Calculated properties

methylated amorphous SiO2 (a model of SiOCH), with 2.8 Si-CH3 and 1.4 OH per nm², (2,4-dimethylpentadienyl)(ethylcyclopentadienyl)ruthenium adsorbed on a full inhibitor layer of butylphosphonic acid (bound by BuPO3H2 + OH* → PC4H10O3* + H2O; 0.7 per nm²), 1.45 nm² cell; transition-state theory on ωB97M-V//r2SCAN+rVV10 (remark: not checked against measurements; one patch of a glass that a learned potential made; the slab may have a lower form; with estimated vibrations); Arrhenius activation energy of molecular desorption at 250 °C 0.85 eV; log10 of the rate coefficient for molecular desorption in s⁻¹ at 150 °C 8.8; log10 of the rate coefficient for molecular desorption in s⁻¹ at 250 °C 10.7; log10 of the rate coefficient for molecular desorption in s⁻¹ at 350 °C 12.0
amorphous InGaZnO4, In atom (neighbours O at 2.10, 2.13, 2.15, 2.18, 2.29 and 2.31 Å; nearest metal Zn at 3.10 Å; 4.4 Å from the defect) at an O vacancy holding one H (charge 0; as H on metal; the missing O was bonded to 1 In, 1 Ga and 1 Zn; nearest metals Ga at 1.6 Å, In at 1.8 Å, Ga at 2.6 Å, Ga at 3.5 Å and Ga at 3.6 Å); HSE06 on r2SCAN geometries (remark: a learned potential made the glass; the structure isn't a minimum in HSE06; this form is never the stable one in HSE06); s-orbital spin population in the atom's PAW sphere 0.002 electrons; l = 1 projected spin population in the atom's PAW augmentation sphere 0.000 electrons; d-orbital spin population in the atom's PAW sphere 0.001 electrons
Ru(0001) clean surface, reaction RuCp2 → Ru(C5H5)* + C5H5* (dissociative adsorption), 1.01 nm² surface cell; r2SCAN+rVV10 (remark: this method missed its lab check on barriers; a higher saddle may lie on the way; crowded by its periodic images; the saddle covers only a later part of the step; the saddle may be that of another motion); barrier height with respect to the start of the path 0.12 eV; ΔE‡ measured from the infinitely separated reactants -2.63 eV; ΔE‡_rev 0.75 eV
Pca2₁ HfO2, εxx = εyy = +1% referred to the polar phase's (011) plane, this phase's own lowest-energy orientation; HSE06 on r2SCAN+rVV10 geometries (remark: not checked against measurements); ΔE_HOMO relative to the polar Pca2_1 film, aligned at the anions 0.00 eV; conduction band edge relative to that of the polar Pca21 film, with levels aligned at the anions 0.00 eV